DFT results

r²SCAN run on W2ReC3 in P-6m2, partner: Ni(001) finished: work of adhesion at the interface with Ni(001) calculated with the r2SCAN functional = 4.12 J m⁻²